{"formula": "In2SrCl2Br2", "sg": "C2/m", "xc": "rVV10", "⟨d⟩ from the Sr site to its 6 NNs [angstrom]": 2.933}
{"formula": "Sr2P2O7", "sg": "C2/m", "xc": "HSE06", "⟨d⟩ from the Sr site to its 6 NNs [angstrom]": 2.514}
{"formula": "SrV2O6", "sg": "C2/m", "xc": "PBEsol", "⟨d⟩ from the Sr site to its 6 NNs [angstrom]": 2.462}
{"formula": "SrRuO4F", "sg": "C2/m", "xc": "PBEsol", "⟨d⟩ from the Sr site to its 6 NNs [angstrom]": 2.492}
{"formula": "Sr5MgS6", "sg": "C2/m", "xc": "r²SCAN", "⟨d⟩ from the Sr site to its 6 NNs [angstrom]": 2.994}